DFT results

PdCd [Pm-3m] was studied in PBEsol (remark: without LO-TO splitting), where its highest optical phonon frequency at Γ equals 172 cm⁻¹.
Within PBEsol, MnCrAl [P4/nmm] (remark: without LO-TO splitting) is found to have a highest optical phonon frequency at Γ of 416 cm⁻¹.
NbWSSe3 [P3m1] (at 2 GPa) was studied in GFN1-xTB (tight binding) (remark: without LO-TO splitting), where its highest optical phonon frequency at Γ equals 407 cm⁻¹.
Ba2CrSbO6 [Fm-3m] (-0.75% biaxial strain in the (111) plane) was studied in PBE0 (remark: without LO-TO splitting), where its highest optical phonon frequency at Γ equals 778 cm⁻¹.
Ag₂AlBS₄ [I4̄] was studied in PBEsol (remark: without LO-TO splitting), where its highest optical phonon frequency at Γ equals 615 cm⁻¹.
Sc3Ga2N5 [R-3m] was studied in r²SCAN (remark: without LO-TO splitting), where its highest optical phonon frequency at Γ equals 689 cm⁻¹.
RuPt₂NiAl₄ [Cmmm] was studied in PBEsol (remark: without LO-TO splitting), where its highest optical phonon frequency at Γ equals 405 cm⁻¹.
Within EAM (force field), W₂TaMo₃ [Cmm2] (remark: without LO-TO splitting) is found to have a highest optical phonon frequency at Γ of 268 cm⁻¹.
Within PBEsol, TiAl₂ [Cmmm] (+2.25% shear, axes [100] and [001]) (remark: without LO-TO splitting) is found to have a highest optical phonon frequency at Γ of 366 cm⁻¹.
Within PET-OMat-S (machine-learned potential), Al₅N₂Sb₃ [Imm2] (remark: without LO-TO splitting) is found to have a highest optical phonon frequency at Γ of 630 cm⁻¹.
Within PET-OMat-S (machine-learned potential), Au₂In₂SnSb [R3m] (remark: without LO-TO splitting) is found to have a highest optical phonon frequency at Γ of 113 cm⁻¹.
Within r2SCAN+D3(BJ), BeAgVO₄ [I4̄] (remark: without LO-TO splitting) is found to have a highest optical phonon frequency at Γ of 907 cm⁻¹.
Within HSE06, TiTaMnPt [F4̄3m] (remark: without LO-TO splitting) is found to have a highest optical phonon frequency at Γ of 256 cm⁻¹.
Within LDA+SOC, KIF₂ [P6₃/mmc] (biaxial ε∥ = +1.5%, (101̄0) plane) (remark: without LO-TO splitting) is found to have a highest optical phonon frequency at Γ of 475 cm⁻¹.
CuV₂Te₄ [C2/m] was studied in MACE-MPA-0 (machine-learned potential) (remark: without LO-TO splitting), where its highest optical phonon frequency at Γ equals 206 cm⁻¹.
AgCuAsO₄ [I4̄] (+1.5% shear, axes [100] and [001]) was studied in HSE06 (remark: doubtful: it relaxed to a cell whose proportions differ from the given one's by over 8%; without LO-TO splitting), where its highest optical phonon frequency at Γ equals 835 cm⁻¹.
Within PET-MAD-S 1.6 (machine-learned potential), Zr₂InS [R3m] (remark: doubtful: it relaxed to a cell whose proportions differ from the given one's by over 8%; without LO-TO splitting) is found to have a highest optical phonon frequency at Γ of 353 cm⁻¹.
Within HSE06, PbZnTe₂ [P4̄m2] (remark: without LO-TO splitting) is found to have a highest optical phonon frequency at Γ of 172 cm⁻¹.
TaPt₂S₃Se₃ [P3m1] was studied in rVV10 (remark: without LO-TO splitting), where its highest optical phonon frequency at Γ equals 312 cm⁻¹.
Mg₂PbI₆ [C2/m] was studied in optPBE-vdW (remark: without LO-TO splitting), where its highest optical phonon frequency at Γ equals 223 cm⁻¹.
VGeSi [I4mm] was studied in PBEsol (remark: without LO-TO splitting), where its highest optical phonon frequency at Γ equals 335 cm⁻¹.
Within PET-OMat-S (machine-learned potential), KLa₂NbO₆ [C2/m] (biaxial ε∥ = +1.5%, (010) plane) (remark: without LO-TO splitting) is found to have a highest optical phonon frequency at Γ of 752 cm⁻¹.
Sr₃Ca₃SnS₈ [R3̄m] was studied in r²SCAN (remark: without LO-TO splitting), where its highest optical phonon frequency at Γ equals 274 cm⁻¹.
Within SevenNet-0 (machine-learned potential), GaB2N2P [I-4m2] (remark: doubtful: it relaxed to a cell whose proportions differ from the given one's by over 8%; without LO-TO splitting) is found to have a highest optical phonon frequency at Γ of 725 cm⁻¹.
Within PBEsol, YPd2Ge2 [I4/mmm] (+1% uniaxial strain along [100]) (remark: without LO-TO splitting) is found to have a highest optical phonon frequency at Γ of 269 cm⁻¹.
La₂Rh₄NiPdB₂ [I4/mmm] was studied in r²SCAN (remark: without LO-TO splitting), where its highest optical phonon frequency at Γ equals 576 cm⁻¹.
Within SevenNet-l3i5 (machine-learned potential), CoBi₂O₆ [P3̄1m] (remark: without LO-TO splitting) is found to have a highest optical phonon frequency at Γ of 490 cm⁻¹.
Within PET-OMat-S (machine-learned potential), Cd3Ga2 [P-3m1] (remark: without LO-TO splitting) is found to have a highest optical phonon frequency at Γ of 121 cm⁻¹.
Within r²SCAN, LiScO₂ [I4̄2d] (remark: without LO-TO splitting) is found to have a highest optical phonon frequency at Γ of 661 cm⁻¹.
Within HSE06, ZrRu3Si2 [P6/mmm] (remark: without LO-TO splitting) is found to have a highest optical phonon frequency at Γ of 490 cm⁻¹.
PbTe3 [P4/mmm] was studied in LDA (remark: without LO-TO splitting), where its highest optical phonon frequency at Γ equals 140 cm⁻¹.
ZrIr₂Zn [P4/mmm] was studied in SevenNet-0 (machine-learned potential) (remark: without LO-TO splitting), where its highest optical phonon frequency at Γ equals 185 cm⁻¹.